| crystal | space group | case | method | remark | result |
|---|---|---|---|---|---|
| 2H-MoS2 | P63/mmc | N on S's site next to O on S's site | DFT-HSE06 | shallow levels aren't counted | lowest stable charge -1 e |
| AlB2-type HfB2 | P6/mmm | dilute Si solute | DFT-r2SCAN | it replaces B | heat of solution at saturation 2.07 eV; change of volume 8.7 Å³ per solute atom |